## the reaction SiCl2F2* → SiClF2* + Cl* on Si-terminated ZrSi2(021) (axes c < a < b)
harmonic transition-state theory on r2SCAN+rVV10//rev-vdW-DF2 results
remark: the same calculation in rev-vdW-DF2 missed its lab check on barriers; DFT didn't follow the whole path
log10 of the forward rate constant in s⁻¹ (200 °C): 8.7
log10 of the forward rate constant in s⁻¹ (300 °C): 9.3
log10 of the forward rate constant in s⁻¹ (400 °C): 9.7
log10 of the backward rate constant in s⁻¹ (300 °C, per site at unit coverages): -4.4
log10 of the reaction probability per collision from the gas (300 °C): -4.3

## the reaction N2H4* → 2 NH2* on Mo(110) precovered with 1.1 PhMe per nm², 1.75 nm² cell
harmonic transition-state theory on r2SCAN+rVV10//rev-vdW-DF2 results
remark: the same calculation in rev-vdW-DF2 missed its lab check on clean surfaces' barriers
log10 of the forward rate constant in s⁻¹ (200 °C): 10.3
log10 of the forward rate constant in s⁻¹ (300 °C): 10.8
log10 of the forward rate constant in s⁻¹ (400 °C): 11.3
log10 of the backward rate constant in s⁻¹ (300 °C, per site at unit coverages): -14.9